Crystal	System	Theory	Remark	Result
amorphous In-Ga-Zn-O (In:Ga:Zn = 5:1:6)	O atom (bonded to 2 In and 2 Zn; 3.22 Å from the defect) at an O vacancy with one H 2.6 Å away (charge -1; as H on metal; the missing O was bonded to 2 In and 2 Zn; the metals nearest to the vacant site are In at 1.6 Å, In at 1.9 Å, Zn at 2.6 Å, Zn at 2.7 Å and Zn at 2.9 Å)	r²SCAN	such values missed their lab check; a learned potential made the glass; it may ionize in a larger cell; metals trap two of the electrons, and in HSE06 such forms are almost never as stable as charge +1	¹⁷O QCC (C_Q) 2.11 MHz; EFG tensor asymmetry 0.42
amorphous In-Ga-Zn-O (In:Ga:Zn = 4:2:3)	O atom (bonded to 1 In, 1 Ga and 1 Zn; 2.69 Å from the defect) at interstitial H (charge -1; as H on metal; nearest metals Zn at 1.6 Å, In at 2.0 Å, Zn at 2.7 Å, Zn at 2.8 Å and Zn at 3.1 Å)	LAK on r2SCAN geometries	such values missed their lab check; a learned potential made the glass; usually not the lowest form at this charge; includes a lasting rearrangement of the glass; the sign means little, as η is near 1	¹⁷O QCC (C_Q) 4.10 MHz
amorphous Ga-Zn-O with Ga:Zn = 5:1	O atom (bonded to 3 Ga; 3.74 Å from the defect) at an O vacancy with two H 2.7 and 4.2 Å away (charge +2; as one H on metal and a hydroxyl; the missing O was bonded to 3 Ga; the metals nearest to the vacant site are Ga at 2.0 Å, Ga at 2.1 Å, Ga at 2.4 Å, Ga at 2.8 Å and Ga at 3.4 Å)	LAK on r2SCAN geometries	such values missed their lab check; a learned potential made the glass	¹⁷O QCC (C_Q) 6.02 MHz
amorphous In-Ga-O with In:Ga = 2:1	O atom (bonded to 3 In; to 3 In and 1 Ga without the defect; 2.66 Å from the defect) at an O vacancy (charge +2; the missing O was bonded to 3 In and 1 Ga; nearest metals In at 2.4 Å, Ga at 2.5 Å, In at 2.5 Å, In at 2.6 Å and Ga at 3.3 Å)	LAK on r2SCAN geometries	such values missed their lab check; a learned potential made the glass; includes a lasting rearrangement of the glass	¹⁷O QCC (C_Q) 4.40 MHz
amorphous In-Zn-O with In:Zn = 2:1	O atom (bonded to 2 In and 2 Zn at 1.94 to 2.24 Å) (the higher in coupling of 2 such), defect-free, quenched sample 7	r2SCAN with semicore states	such values missed their lab check; a learned potential made the glass	¹⁷O QCC (C_Q) -1.90 MHz
amorphous In-Ga-Zn oxide (In:Ga:Zn = 3:2:1)	O atom (bonded to 2 In and 2 Zn at 2.05 to 2.22 Å), defect-free, quenched sample 5	LAK on r2SCAN geometries	such values missed their lab check; a learned potential made the glass	¹⁷O QCC (C_Q) 2.46 MHz
amorphous InGaZnO4	O atom (bonded to 2 In and 1 Ga; 3.51 Å from the defect) at an O vacancy with one H 2.1 Å away (charge -1; as H on metal; the missing O was bonded to 1 Ga and 2 Zn; the metals nearest to the vacant site are Zn at 1.4 Å, Ga at 1.6 Å, Zn at 2.8 Å, Zn at 3.4 Å and Zn at 3.6 Å)	HSE06 on r2SCAN geometries	such values missed their lab check; a learned potential made the glass; metals trap two of the electrons, and in HSE06 such forms are almost never as stable as charge +1	¹⁷O QCC (C_Q) 5.59 MHz
amorphous In-Zn oxide (In:Zn = 1:3)	O atom (neighbours Zn at 1.90 Å (which has 3 O), Zn at 2.01 Å (4 O), Zn at 2.02 Å (4 O), Zn at 2.04 Å (4 O); 2.41 Å from the defect) at an O vacancy (charge +2; the missing O was bonded to 4 Zn; nearest metals Zn at 1.9 Å, Zn at 2.1 Å, Zn at 2.4 Å, Zn at 2.9 Å and Zn at 2.9 Å)	HSE06 on r2SCAN geometries	such values missed their lab check; a learned potential made the glass	¹⁷O QCC (C_Q) -2.61 MHz; EFG tensor asymmetry 0.56
amorphous In-Zn-O with In:Zn = 5:1	O atom (bonded to 2 In and 1 Zn at 1.93 to 2.13 Å), defect-free, quenched sample 5	LAK on r2SCAN geometries	such values missed their lab check; a learned potential made the glass	¹⁷O QCC (C_Q) 4.71 MHz
amorphous In-Ga-Zn-O (In:Ga:Zn = 2:3:1)	O atom (bonded to 2 In and 1 Ga; 3.30 Å from the defect) at an O vacancy holding one H (charge -1; as H on metal; the missing O was bonded to 3 In and 1 Ga; nearest metals Ga at 2.0 Å, In at 2.3 Å, In at 2.3 Å, In at 2.4 Å and Ga at 2.8 Å)	LAK on r2SCAN geometries	such values missed their lab check; a learned potential made the glass; it may ionize in a larger cell; metals trap two of the electrons, and in HSE06 such forms are almost never as stable as charge +1; includes a lasting rearrangement of the glass	¹⁷O QCC (C_Q) 4.93 MHz
amorphous In-Ga-O with In:Ga = 3:1	O atom (bonded to 4 In; 2.57 Å from the defect) at an O vacancy (charge +2; the missing O was bonded to 3 In and 1 Ga; nearest metals In at 1.9 Å, In at 2.2 Å, Ga at 2.4 Å, In at 2.6 Å and In at 3.3 Å)	r²SCAN	such values missed their lab check; a learned potential made the glass	¹⁷O QCC (C_Q) 2.87 MHz; EFG tensor asymmetry 0.41
amorphous In-Ga-Zn-O (In:Ga:Zn = 1:2:1)	O atom (bonded to 1 In and 2 Ga; 3.01 Å from the defect) at an O vacancy holding two H (charge +2; as one H on metal and a hydroxyl; the missing O was bonded to 1 In, 1 Ga and 1 Zn; nearest metals Zn at 1.9 Å, Ga at 2.1 Å, In at 2.9 Å, Ga at 3.3 Å and Ga at 3.3 Å)	HSE06 on r2SCAN geometries	such values missed their lab check; a learned potential made the glass	¹⁷O QCC (C_Q) 6.51 MHz
amorphous In-Ga-Zn oxide (In:Ga:Zn = 1:3:2)	O atom (bonded to 1 In, 1 Ga and 2 Zn; 2.79 Å from the defect) at an O vacancy holding one H (charge -1; as H on metal; the missing O was bonded to 2 Ga and 1 Zn; nearest metals Ga at 1.6 Å, Zn at 1.7 Å, Ga at 1.9 Å, Ga at 2.9 Å and Zn at 3.4 Å)	HSE06 on r2SCAN geometries	such values missed their lab check; a learned potential made the glass; it may ionize in a larger cell; metals trap two of the electrons, and in HSE06 such forms are almost never as stable as charge +1; the sign means little, as η is near 1	¹⁷O QCC (C_Q) 2.21 MHz
amorphous In-Ga-O with In:Ga = 1:1	O atom (bonded to 1 In and 2 Ga; to 2 In and 2 Ga without the defect; 3.49 Å from the defect) at an O vacancy (charge +2; the missing O was bonded to 1 In and 2 Ga; nearest metals Ga at 1.8 Å, In at 1.9 Å, Ga at 2.9 Å, Ga at 3.2 Å and In at 3.7 Å)	LAK on r2SCAN geometries	such values missed their lab check; a learned potential made the glass	¹⁷O QCC (C_Q) 5.45 MHz
amorphous In-Zn-O with In:Zn = 1:2	O atom (bonded to 5 Zn; 2.76 Å from the defect) at an O vacancy (charge +2; the missing O was bonded to 1 In and 3 Zn; nearest metals Zn at 1.9 Å, Zn at 2.3 Å, In at 2.3 Å, Zn at 2.6 Å and Zn at 2.9 Å)	LAK on r2SCAN geometries	such values missed their lab check; a learned potential made the glass	¹⁷O QCC (C_Q) 1.95 MHz
amorphous Ga-Zn oxide (Ga:Zn = 2:1)	O atom (of a hydroxyl; neighbours Ga at 1.87 Å (which has 4 O), Ga at 1.96 Å (3 O); H at 0.969 Å; 0.97 Å from the defect) at an O vacancy holding two H (charge +2; as one H on metal and a hydroxyl; the missing O was bonded to 2 Ga and 1 Zn; nearest metals Ga at 1.8 Å, Ga at 1.9 Å, Zn at 3.2 Å, Ga at 3.4 Å and Ga at 3.5 Å)	HSE06 on r2SCAN geometries	such values missed their lab check; a learned potential made the glass; the sign means little, as η is near 1	¹⁷O QCC (C_Q) 7.94 MHz; EFG tensor asymmetry 0.78